First-principles data

Task: estimate the PBEsol result for cubic SiC (No. 216) (tensile loading in the [110] direction, uniaxial stress state).
Answer: true tensile stress (at 15% tensile strain) 44.4 GPa, true tensile stress (at 17.5% tensile strain) 47.6 GPa, true tensile stress (at 20% tensile strain) 49.7 GPa, true tensile stress (at 22.5% tensile strain) 51.1 GPa, true tensile stress (at 25% tensile strain) 52.1 GPa and true tensile stress (at 27.5% tensile strain) 52.8 GPa

Task: estimate the r2SCAN result for tetragonal Ru$_2$Al$_3$ (No. 139) (Os$_2$Al$_3$-type phase, stretched in the [100] direction under uniaxial stress conditions).
Answer: true tensile stress (at 13.8% tensile strain) 24.0 GPa and true tensile stress (at 15% tensile strain) 22.7 GPa

Task: estimate the r2SCAN result for cubic Al (No. 225) (uniaxial deformation normal to the (100) planes, Poisson effect suppressed).
Answer: true tensile stress (at 1.2% tensile strain) 1.64 GPa, true tensile stress (at 3% tensile strain) 3.85 GPa, true tensile stress (at 6% tensile strain) 6.88 GPa, true tensile stress (at 9% tensile strain) 9.23 GPa, true tensile stress (at 12% tensile strain) 11.0 GPa and true tensile stress (at 15% tensile strain) 12.4 GPa

Q: What does PBEsol give for an ordered alloy formed by replacing 1 out of every 4 As atoms with P in GaAs (No. 216) (cell formula Ga$_4$As$_3$P, SG P$\bar{4}$3m, charge 0, tensile axis [111], other σ$_{ij}$ = 0)?
A: The true tensile stress (at 1% tensile strain) is 1.36 GPa, the true tensile stress (at 2.5% tensile strain) is 3.30 GPa, the true tensile stress (at 5% tensile strain) is 6.36 GPa, the true tensile stress (at 7.5% tensile strain) is 8.99 GPa, the true tensile stress (at 10% tensile strain) is 11.1 GPa and the true tensile stress (at 12.5% tensile strain) is 12.7 GPa.

Q: What does r2SCAN give for CoSi2 (Fm-3m) (fluorite-type structure, in tension along [111], other stresses relaxed)?
A: The true tensile stress (at 1% tensile strain) is 2.49 GPa, the true tensile stress (at 2.5% tensile strain) is 5.93 GPa, the true tensile stress (at 5% tensile strain) is 10.6 GPa, the true tensile stress (at 7.5% tensile strain) is 13.1 GPa and the true tensile stress (at 8.8% tensile strain) is 13.4 GPa.

Q: What does PBEsol give for an ordered alloy formed by replacing 1 out of every 8 Al atoms with Cd in AlN (No. 186) (wurtzite, charge-neutral Al$_7$CdN$_8$ supercell, space group P3m1, uniaxial tension along [0001], other stress components relaxed) (remark: past the peak, where the crystal may have given way)?
A: The true tensile stress (at 14.7% tensile strain) is 32.2 GPa.

Q: What does r2SCAN give for tetragonal IrO$_2$ (No. 136) (rutile-type structure, in tension along [100], other stresses relaxed) (remark: run without spin, though a magnetic state lies lower at the highest stress)?
A: The true tensile stress (at 30% tensile strain) is 53.9 GPa, the true tensile stress (at 32.5% tensile strain) is 54.3 GPa, the true tensile stress (at 35% tensile strain) is 53.6 GPa and the true tensile stress (at 37.5% tensile strain) is 49.5 GPa.

Task: estimate the r2SCAN result for cubic Si (No. 227) (relaxed [100] tensile loading at a fixed hydrostatic pressure of 8 GPa, with the pressurized crystal as the stress and strain reference).
Answer: true tensile stress (at 1% tensile strain) 1.44 GPa, true tensile stress (at 2.5% tensile strain) 3.67 GPa, true tensile stress (at 5% tensile strain) 7.58 GPa, true tensile stress (at 7.5% tensile strain) 11.7 GPa, true tensile stress (at 10% tensile strain) 15.9 GPa and true tensile stress (at 12.5% tensile strain) 20.0 GPa

Task: estimate the r2SCAN result for cubic InP (No. 216) (relaxed [100] tensile loading at a fixed hydrostatic pressure of 8 GPa, with the pressurized crystal as the stress and strain reference) (remark: past the first instability in r2SCAN).
Answer: true tensile stress (at 20% tensile strain) 17.2 GPa, true tensile stress (at 22.5% tensile strain) 19.6 GPa, true tensile stress (at 25% tensile strain) 21.7 GPa, true tensile stress (at 27.5% tensile strain) 23.2 GPa, true tensile stress (at 30% tensile strain) 24.1 GPa and true tensile stress (at 32.5% tensile strain) 24.2 GPa

Task: estimate the PBEsol result for GaN (P63mc) (wurtzite structure, in tension along [2-1-13], other stresses relaxed).
Answer: true tensile stress (at 15% tensile strain) 31.8 GPa, true tensile stress (at 17.5% tensile strain) 34.6 GPa, true tensile stress (at 20% tensile strain) 35.9 GPa, true tensile stress (at 21.2% tensile strain) 35.8 GPa, true tensile stress (at 21.9% tensile strain) 35.4 GPa and true tensile stress (at 22.5% tensile strain) 34.2 GPa

Q: What does r2SCAN give for Ta (Im-3m) (in uniaxial strain normal to (111), lateral lattice held) (remark: past the first instability in r2SCAN)?
A: The true tensile stress (at 45% tensile strain) is 36.6 GPa, the true tensile stress (at 48% tensile strain) is 36.4 GPa, the true tensile stress (at 51% tensile strain) is 36.1 GPa and the true tensile stress (at 54% tensile strain) is 35.7 GPa.

Task: estimate the r2SCAN result for hexagonal Ru (No. 194) (relaxed [2$\bar{1}$$\bar{1}$0] tensile loading at a fixed hydrostatic pressure of 4 GPa, with the pressurized crystal as the stress and strain reference).
Answer: true tensile stress (at 13.8% tensile strain) 31.9 GPa and true tensile stress (at 15% tensile strain) 30.1 GPa

Q: What does r2SCAN give for tetragonal BaTiO$_3$ (No. 99) (tetragonal perovskite structure, in tension along [110], other stresses relaxed) (remark: in r2SCAN the structure is unstable, or nearly so, even before it's strained)?
A: The true tensile stress (at 1% tensile strain) is 2.67 GPa, the true tensile stress (at 2.5% tensile strain) is 6.55 GPa, the true tensile stress (at 5% tensile strain) is 12.5 GPa, the true tensile stress (at 7.5% tensile strain) is 18.1 GPa, the true tensile stress (at 10% tensile strain) is 23.0 GPa and the true tensile stress (at 12.5% tensile strain) is 27.5 GPa.

Task: estimate the RPBE result for orthorhombic TiSi$_2$ (No. 70) (structure type C54, axis convention c > a > b, tensile axis [110], other σ$_{ij}$ = 0).
Answer: true tensile stress (at 1% tensile strain) 2.60 GPa, true tensile stress (at 2.5% tensile strain) 6.20 GPa, true tensile stress (at 5% tensile strain) 11.3 GPa, true tensile stress (at 7.5% tensile strain) 15.4 GPa, true tensile stress (at 10% tensile strain) 18.3 GPa and true tensile stress (at 12.5% tensile strain) 20.3 GPa

Q: What does RPBE give for cubic C (No. 227) (tensile loading in the [110] direction, uniaxial stress state)?
A: The true tensile stress (at 15% tensile strain) is 98.7 GPa and the true tensile stress (at 17.5% tensile strain) is 104.9 GPa.

Q: What does PBEsol give for Au (Fm-3m) (in tension along [100], other stresses relaxed)?
A: The true tensile stress (at 1% tensile strain) is 0.39 GPa, the true tensile stress (at 2.5% tensile strain) is 1.12 GPa, the true tensile stress (at 5% tensile strain) is 2.67 GPa and the true tensile stress (at 7.5% tensile strain) is 4.47 GPa.